Calculated properties

Li3Ti3Ir3SnSi2 (Imm2), +2.25% biaxial strain in the (100) plane
functional: PET-OMAD-S (machine-learned potential)
strain-induced change in total energy: 12.47 meV per atom
mean biaxial stress (tension positive): 6.196 GPa

Zn3MoN4 (Pmn21), -3% biaxial strain in the (001) plane
functional: vdW-DF-cx
strain-induced change in total energy: 18.59 meV per atom
mean biaxial stress (tension positive): -8.184 GPa

Zr$_{4}$RuCu (Cmmm, #65), +0.5% biaxial strain in the (100) plane
functional: PET-OMAD-S (machine-learned potential)
strain-induced change in total energy: 0.522 meV per atom
mean biaxial stress (tension positive): 0.863 GPa

cubic boron monoarsenide (F-43m, #216), +3.6% shear strain between [110] and [001]
functional: GFN1-xTB (tight binding)
strain-induced change in total energy: 8.125 meV per atom
shearing stress (τ): 5.541 GPa

HfRuCuSi2 (I-4m2), +0.75% biaxial strain in the (001) plane
functional: MACE-MPA-0 (machine-learned potential)
strain-induced change in total energy: 1.093 meV per atom
mean biaxial stress (tension positive): 1.559 GPa

PoTeSe$_{4}$ (P2/m, #10), +5.4% shear strain between [100] and [010]
functional: r²SCAN+D4
strain-induced change in total energy: 7.529 meV per atom
shearing stress (τ): 1.550 GPa

ordered GaTe$_{0.5}$Se$_{0.5}$ (P-6m2, #187), +2.4% uniaxial strain along [11-20], other dimensions held
functional: r²SCAN+D3(BJ)
strain-induced change in total energy: 4.197 meV per atom
tension-positive uniaxial stress: 1.996 GPa

BaIrSiO$_{6}$ (P312, #149), +1% uniaxial strain along [11-20]
functional: PBEsol
remark: doubtful
strain-induced change in total energy: 0.444 meV per atom
tension-positive uniaxial stress: 1.149 GPa